At the SevenNet-0 (machine-learned potential) level, Na2PtC2 (P-3m1) shows an elastic tensor component C44 of 7.57 GPa and a polycrystalline Poisson's ratio ν (Hill average) of 0.266.
At the SevenNet-l3i5 (machine-learned potential) level, LaRuFe2O6 (R3) shows an elastic tensor component C44 of 40.61 GPa.
At the PET-OMat-S (machine-learned potential) level, NiCu7In4 (P-3m1) shows an elastic tensor component C44 of 16.15 GPa, a polycrystalline Poisson's ratio ν (Hill average) of 0.417, a speed of sound (longitudinal, polycrystalline) of 3.845 km/s, an isotropic aggregate VS of 1.451 km/s and a Debye temperature (elastic) of 198.9 K.
According to PBEsol, L12 NbCo3 (Pm-3m) has an elastic tensor component C44 of 181.8 GPa, a polycrystalline Poisson's ratio ν (Hill average) of 0.265, a speed of sound (longitudinal, polycrystalline) of 6.863 km/s, an isotropic aggregate VS of 3.882 km/s and a Debye temperature (elastic) of 569.4 K.